Computed values

Within revPBE+D3(BJ), Rb5AuSe3 in P-62m (keeping the Rb5AgSe3 lattice) (remark: doubtful) is found to have a mh* (harmonic average over directions) of 2.718 m₀.

Within PBE, InGa3Al2N6 in Cm ((001) plane strained biaxially by -1.5%) is found to have a mh* (harmonic average over directions) of 0.561 m₀, a strain energy per atom of 6.713 meV/atom and an average in-plane normal stress (+ tensile, − compressive) of -5.963 GPa.

Within r2SCAN, CuBiF4 in R-3m (external pressure of 2.5 GPa) (remark: doubtful) is found to have a mh* (harmonic average over directions) of 6.201 m₀.

A two-dimensional (2D) nanosheet of aluminium chloride (in-plane strain: +1%, biaxial) was studied in PBEsol (remark: doubtful), where its mh* (harmonic average over directions) equals 1.948 m₀.

Within PBEsol, CaZrO3 in Pnma (on the lattice of CrZrO3) is found to have a mh* (harmonic average over directions) of 1.808 m₀.

Within revPBE, B2Te5 in I4/m is found to have a mh* (harmonic average over directions) of 0.348 m₀.

Sc2InAlN4 in C2/m ([100] axis strained by +2.4%, remaining dimensions unchanged) was studied in PBEsol (remark: doubtful: the k-points may have missed a band edge, or a crossing of bands), where its mh* (harmonic average over directions) equals 0.622 m₀.

Within rev-vdW-DF2, 3R-molybdenum diselenide in R3m is found to have a mh* (harmonic average over directions) of 0.947 m₀. In experiments on MoSe2 (phase not stated), the hole mass is 0.75 m_e (monolayer, spin-resolved, heavier of two spin-split valence bands).

Within r2SCAN, HfZr3S8 in P-4m2 (remark: doubtful) is found to have a mh* (harmonic average over directions) of 0.585 m₀.

Within r2SCAN+rVV10, Ga4PAsSb2 in Cm is found to have a mh* (harmonic average over directions) of 0.102 m₀.

YSc2InN4 in I-4m2 was studied in optB88-vdW (remark: doubtful), where its mh* (harmonic average over directions) equals 0.420 m₀.

Zn2SeTe in P3m1 was studied in PBE, where its mh* (harmonic average over directions) equals 0.228 m₀.